Within r²SCAN+rVV10, SnSe2 (R-3m) (at 300 K) is found to have a median phonon MFP for thermal transport of 31 nm, a κ-weighted median phonon speed of 2.3 km/s and a median lifetime of heat-carrying phonons of 10 ps. AgGe2As3 (Cc) (at T = 300 K) was studied in r2SCAN, where its 50% thermal conductivity accumulation frequency at 100 nm grain size equals 48 cm-1 and its 90% thermal conductivity accumulation frequency at 100 nm grain size equals 115 cm-1. Within HSE06 with spin–orbit coupling, free carriers (electrons) in strontium oxide (SrO2) (Pnma) is found to have a Seebeck coefficient at 900 K and a carrier concentration of 1e+18 cm⁻³ of -706 μV/K, a Seebeck coefficient at 900 K and a carrier concentration of 1e+19 cm⁻³ of -508 μV/K, a Seebeck coefficient at 900 K and a carrier concentration of 1e+20 cm⁻³ of -312 μV/K and a Seebeck coefficient at 900 K and a carrier concentration of 1e+21 cm⁻³ of -131 μV/K. Free carriers (electrons) in YbClF (P4/nmm) was studied in r²SCAN with spin–orbit coupling (remark: The undoped crystal's own electrons and holes change the coefficient by 10 μV/K or more up to 10¹⁹ per cm³ at 600 K and up to 10²⁰ at 900 K, and the second set's often at heavier doping and lower temperature too. Those values hang on the gap, and on giving electrons and holes the same relaxation time. r2SCAN usually makes a gap too narrow. HSE06 gives these bands a gap of 2.61 eV), where its maximum power factor divided by relaxation time at 600 K with a Seebeck coefficient magnitude of at least 100 μV/K equals 12 ×10¹⁰ W/(m K² s) and its maximum power factor divided by relaxation time at 900 K with a Seebeck coefficient magnitude of at least 100 μV/K equals 26 ×10¹⁰ W/(m K² s).